First-principles data

We ran DD-r2SCAN on Hf on the Al site (HfAl) in θ-Al2O3 (space group C2/m, monoclinic) (Al site type: 6 × O at mean 1.93 Å, spin polarization 0 μB at q = +1 and 1 μB at q = 0) (remark: such values missed their lab check) and found that its full width at half maximum of the emission band at 0 K for hole capture at charge 0 is 0.72 eV.

We ran DD-r2SCAN on K on the Ga site (KGa) in monoclinic Ga2O3 (Ga site surrounded by 4 O atoms averaging 1.84 Å away, m_tot(q = +2) = 4 μB, m_tot(q = +1) = 3 μB, q = +1 not in its ground-state configuration) (remark: the same atoms are lower as another defect; the spin is unsure; such values missed their lab check) and found that its PL band width W(0 K) for electron capture by the +2 state is 0.58 eV.

When Co on the Hf site (CoHf) in tetragonal HfSiO4 (space group I41/amd, tetragonal) (spin state with total moment 4 μB for defect charge -1 and 3 μB for defect charge -2) is calculated with DD-r2SCAN (remark: such values missed their lab check), the PL band width W(0 K) for electron capture by the -1 state is 0.56 eV and the full width at half maximum of the emission band at 0 K for hole capture at charge -2 is 0.53 eV.

When a B-on-N antisite defect (BN) in hexagonal BN (spin state with total moment 0 μB for defect charge 0 and 1 μB for defect charge -1) is calculated with HISS (remark: such values missed their lab check), the PL band width W(0 K) for electron capture by the 0 state is 0.42 eV and the full width at half maximum of the emission band at 0 K for hole capture at charge -1 is 0.44 eV.